We ran HSE on the Cl_F defect (next to 6 F and 3 La) in trigonal LaF3 (1 in every 54 substituted) and found that its a is 7.256 Å, its cell parameter along the c axis is 7.334 Å, its average distance from the dopant site to its 9 nearest neighbors is 2.894 Å and its relative change in volume per atom is 1.290 %.
When Al substituting for Zn (site 1 of 4) in BeZn7Te8 (Amm2) (1 in 14) is calculated with r²SCAN, the a is 8.658 Å, the b-axis length is 8.611 Å, the cell parameter along the c axis is 12.05 Å, the average distance from the dopant site to its 4 nearest neighbors is 2.669 Å and the relative change in volume per atom is 1.064 %.
We ran r²SCAN on the Pb_Mo defect (site 2 of 3) in Nb9Mo7 (Pm-3m, No. 221) (1 in every 14 substituted) and found that its a is 6.489 Å, its average distance from the dopant site to its 8 nearest neighbors is 2.890 Å and its relative change in volume per atom is 1.578 %.
We ran r²SCAN on the Ti_Sc defect (site 2 of 2) in YSc4AlN6 (Pmmm, No. 47) (1 in every 8 substituted) and found that its a is 3.142 Å, its b-axis length is 4.544 Å, its cell parameter along the c axis is 9.510 Å, its average distance from the dopant site to its 6 nearest neighbors is 2.144 Å and its relative change in volume per atom is -2.021 %.
We ran r²SCAN on CuCoCr4S8 (F-43m, No. 216) and found that its a is 9.898 Å.
We ran r²SCAN on Zr4MoIr3 (I4/mmm, No. 139) and found that its a is 4.691 Å and its cell parameter along the c axis is 12.97 Å.
We ran r²SCAN on Ta5W5Mo2 (C2/m, No. 12) and found that its a is 9.667 Å, its b-axis length is 4.530 Å and its cell parameter along the c axis is 9.632 Å.
We ran GGA-PBEsol on HfZnGa6 (P4/mmm) and found that its a is 5.876 Å and its cell parameter along the c axis is 3.836 Å.
We ran r²SCAN on the Zn_Mg defect in MgHfN2 (I41/amd, No. 141) (1 in every 8 substituted) and found that its a is 4.401 Å, its cell parameter along the c axis is 9.147 Å, its average distance from the dopant site to its 6 nearest neighbors is 2.285 Å and its relative change in volume per atom is 0.113 %.
We ran r²SCAN on H2Cd2SO6 (C2/c, No. 15) and found that its a is 11.60 Å, its b-axis length is 7.753 Å, its cell parameter along the c axis is 6.486 Å and its lattice angle β of the conventional cell is 116.8 degrees.
When a (100) slab of Ir4Al (thickness ≈ 9 Å, indexed as {310} in the underlying cubic cell) is calculated with GGA-PBEsol, the a is 3.843 Å, the b-axis length is 6.033 Å, the avg. NN distance rNN is 2.596 Å and the thickness d from the bottommost to the topmost atom is 8.136 Å.
We ran GGA-PBEsol on the Sn_Bi defect (6-fold site) in MnBi2Te4 (P-1, No. 2) (1 in every 8 substituted) (remark: not the ground state) and found that its a is 4.257 Å, its b-axis length is 7.283 Å, its cell parameter along the c axis is 14.46 Å, its average distance from the dopant site to its 6 nearest neighbors is 3.098 Å and its relative change in volume per atom is -1.365 %.
When the O_N defect (site 3 of 4) in InAl2N2P (Cm, No. 8) (1 in every 12 substituted) is calculated with r²SCAN, the a is 12.78 Å, the b-axis length is 3.502 Å, the cell parameter along the c axis is 8.288 Å, the average distance from the dopant site to its 4 nearest neighbors is 2.118 Å and the relative change in volume per atom is 0.840 %.
We ran r²SCAN on the Ga_Cd defect in MgCdHg2Te4 (P-42m, No. 111) (1 in every 4 substituted) and found that its a is 6.556 Å, its cell parameter along the c axis is 6.527 Å, its average distance from the dopant site to its 4 nearest neighbors is 2.708 Å and its relative change in volume per atom is 0.187 %.
When HfZr2In (P4/mmm, No. 123) is calculated with r²SCAN, the a is 4.451 Å, the cell parameter along the c axis is 4.438 Å, the theoretical density is 8.984 g/cm3, the avg. NN distance rNN is 3.143 Å and the average bond length from Zr to its 12 closest atoms is 3.144 Å.
When CaRu4Sn6 (I-42m, No. 121) is calculated with r²SCAN, the a is 6.887 Å, the cell parameter along the c axis is 9.844 Å, the theoretical density is 8.228 g/cm3, the avg. NN distance rNN is 2.661 Å and the shortest nearest-neighbor distance is 2.569 Å.